Simulation summary

According to r²SCAN, ZrRhGa (Pnma) has a L* of 77, an a* of 1, a CIELAB yellow-blue coordinate b* of 1 and a chroma in the CIE L*a*b* colour space of 2. According to r²SCAN, Ti4Fe5Zn (P4/mmm) has a L* of 75, an a* of 0.00, a CIELAB yellow-blue coordinate b* of 0.00 and a chroma in the CIE L*a*b* colour space of 0.00. According to r²SCAN, YMg3Pt2 (C2/m) has a L* of 83, an a* of -3, a CIELAB yellow-blue coordinate b* of 10 and a chroma in the CIE L*a*b* colour space of 10. According to r²SCAN, Nb2RuSi2 (C2/m) has a L* of 80, an a* of -1, a CIELAB yellow-blue coordinate b* of 2 and a chroma in the CIE L*a*b* colour space of 2. According to r²SCAN, Y2RhAgAl4 (Amm2) has a L* of 77, an a* of 1, a CIELAB yellow-blue coordinate b* of 5 and a chroma in the CIE L*a*b* colour space of 5. According to r²SCAN, Sc2RuZn (P4/mmm) has a L* of 75, an a* of -2, a CIELAB yellow-blue coordinate b* of 6 and a chroma in the CIE L*a*b* colour space of 7. According to r²SCAN, YNiZn11 (C2/m) has a L* of 81, an a* of 2, a CIELAB yellow-blue coordinate b* of -2 and a chroma in the CIE L*a*b* colour space of 3. According to r²SCAN, Sr3Mg11 (Immm) has a L* of 90, an a* of -1, a CIELAB yellow-blue coordinate b* of 0.00 and a chroma in the CIE L*a*b* colour space of 1.